DFT results

a-InGaZnO4 at a low density of 5.53 g/cm³, Ga atom (bonded to 5 O at 1.86 to 2.13 Å), quenched structure 3, no defects by r2SCAN with semicore states (remark: such values missed their lab check; a learned potential made the glass) => gallium-71 quadrupolar coupling C_Q 17.0 MHz